## Mg3Rh3Ge in R-3m
r2SCAN+rVV10 results
density of states N(E) averaged over approximately E_F ± 0.4 eV: 0.200 states/eV per atom

## TaW3S4Se4 in Cm
HISS results
density of states N(E) averaged over approximately E_F ± 0.4 eV: 0.175 states/eV per atom

## Nb6RhNi in Pm-3, neutral Nb-on-Ni antisite, 32-atom cell
r2SCAN results
density of states N(E) averaged over approximately E_F ± 0.4 eV: 0.874 states/eV per atom

## trigonal Hf8Ga2C3N3 in P-3m1, no. 164, neutral H_i, 48-site supercell
vdW-DF3-opt2 results
density of states N(E) averaged over approximately E_F ± 0.4 eV: 0.237 states/eV per atom

## Ti2ZnN MAX phase, S_N, site fraction 1/8
SG4 results
density of states N(E) averaged over approximately E_F ± 0.4 eV: 0.576 states/eV per atom

## monoclinic Cu2ZnSnSe3Te in Cm, no. 8, Au_Zn, site fraction 1/4
LDA results
density of states N(E) averaged over approximately E_F ± 0.4 eV: 0.276 states/eV per atom

## orthorhombic Ba2PtPd3Ga4 in C222, no. 21, Si_Ga (site 2 of 3), site fraction 1/12
PBEsol results
density of states N(E) averaged over approximately E_F ± 0.4 eV: 0.529 states/eV per atom

## hexagonal Ta3AlB8 in P6/mmm, no. 191, Nb_Ta (site 1 of 2), site fraction 1/12
HSE12s results
density of states N(E) averaged over approximately E_F ± 0.4 eV: 0.221 states/eV per atom

## tetragonal Y3Pt12Sn in P4/mmm, no. 123
SOGGA11 results
density of states N(E) averaged over approximately E_F ± 0.4 eV: 0.591 states/eV per atom

## orthorhombic Ta5Rh in Cmmm, no. 65, neutral Rh_Ta (next to 2 Rh and 12 Ta), 36-site supercell
optPBE-vdW results
density of states N(E) averaged over approximately E_F ± 0.4 eV: 0.811 states/eV per atom

## tetragonal Sc4Rh3Cu in P4/mmm, no. 123, neutral N_i, 32-site supercell
r2SCAN results
density of states N(E) averaged over approximately E_F ± 0.4 eV: 0.422 states/eV per atom

## rhombohedral Ta2V3Co in R-3m, no. 166, neutral Vac_V, 24-site supercell
HSE06 results
density of states N(E) averaged over approximately E_F ± 0.4 eV: 0.688 states/eV per atom

## In3Te4 in R-3m
HSE06 results
density of states N(E) averaged over approximately E_F ± 0.4 eV: 0.194 states/eV per atom

## V2WSi5Ge in C2
r2SCAN results
density of states N(E) averaged over approximately E_F ± 0.4 eV: 0.389 states/eV per atom
V2WSi6–V2WGe6 mixing energy (C222 endmembers as reference): 20.78 meV atom⁻¹

## tetragonal HfTi3N4 in I4/mmm, no. 139, C_N (next to 1 Hf and 5 Ti), site fraction 1/16
OFR2 results
density of states N(E) averaged over approximately E_F ± 0.4 eV: 0.416 states/eV per atom

## tetragonal Ag3Al in P4/mmm, no. 123
r2SCAN results
density of states N(E) averaged over approximately E_F ± 0.4 eV: 0.253 states/eV per atom

## Ta2CrRu in Fm-3m, Cu substituting for Ru, 1 in 8
PBEsol results
density of states N(E) averaged over approximately E_F ± 0.4 eV: 0.450 states/eV per atom

## HfTaC2 in P3m1
r2SCAN results
density of states N(E) averaged over approximately E_F ± 0.4 eV: 0.229 states/eV per atom

## tetragonal Ti2Ni2Sn in P42/mnm, no. 136, neutral V_Ti (7-fold site), 40-site supercell
r2SCAN results
density of states N(E) averaged over approximately E_F ± 0.4 eV: 0.606 states/eV per atom

## Ta5Nb2C7 in R-3m
HSE06 results
density of states N(E) averaged over approximately E_F ± 0.4 eV: 0.276 states/eV per atom

## L11 PtCu in R-3m, no. 166, Li_Cu, site fraction 1/16
HSE06 results
density of states N(E) averaged over approximately E_F ± 0.4 eV: 0.292 states/eV per atom

## Cr4SbSe8 in R-3m, neutral Se vacancy (3-fold site), 26-atom cell
r2SCAN results
density of states N(E) averaged over approximately E_F ± 0.4 eV: 0.263 states/eV per atom
spin polarisation near the Fermi level: 87.95 %
total magnetization of the cell: 24.03 Bohr magnetons
max. atomic spin moment m_s: 3.321 Bohr magnetons

## HfVS2Se2, 2D form
PBEsol results
density of states N(E) averaged over approximately E_F ± 0.4 eV: 0.500 states/eV per atom
spin polarisation near the Fermi level: 62.15 %
max. atomic spin moment m_s: 1.027 Bohr magnetons

## tetragonal MgW4Ir5 in P4/mmm, no. 123, Ta_W (site 1 of 2), site fraction 1/16
BEEF-vdW results
remark: doubtful
density of states N(E) averaged over approximately E_F ± 0.4 eV: 0.597 states/eV per atom

## monoclinic SnSi3C2Ge2 in Pm, no. 6, neutral V_Si (site 3 of 6), 32-site supercell
HSE06 results
density of states N(E) averaged over approximately E_F ± 0.4 eV: 0.117 states/eV per atom

## tetragonal MgZr3Ti2 in P4/mmm, no. 123, In_Mg, site fraction 1/4
r2SCAN results
density of states N(E) averaged over approximately E_F ± 0.4 eV: 1.060 states/eV per atom

## monoclinic Sr2PdAg in P21/m, no. 11, neutral O_i, 32-site supercell
BEEF-vdW results
density of states N(E) averaged over approximately E_F ± 0.4 eV: 0.436 states/eV per atom

## HfSnS2Te2 in Cm, Sb substituting for Te (site 3 of 3), 1 in 12
r2SCAN results
remark: doubtful: the average over energy may be far from the value at the Fermi level itself, and can even change the other way
density of states N(E) averaged over approximately E_F ± 0.4 eV: 0.221 states/eV per atom

## rhombohedral Sn2Si5C6Ge in R3m, no. 160, N_C (site 4 of 6), site fraction 1/18
r2SCAN results
density of states N(E) averaged over approximately E_F ± 0.4 eV: 0.117 states/eV per atom

## rhombohedral TiAl3 in R-3m, no. 166, neutral Al_Ti, 36-site supercell
PBEsol results
density of states N(E) averaged over approximately E_F ± 0.4 eV: 0.512 states/eV per atom

## TiNbMoGa in P4mm
OFR2 results
density of states N(E) averaged over approximately E_F ± 0.4 eV: 0.518 states/eV per atom

## Sc6Zn2Cd3Si in Amm2
r2SCAN results
density of states N(E) averaged over approximately E_F ± 0.4 eV: 0.696 states/eV per atom
Sc6Zn5Si–Sc6Cd5Si mixing energy (Cmmm endmembers as reference): 19.45 meV atom⁻¹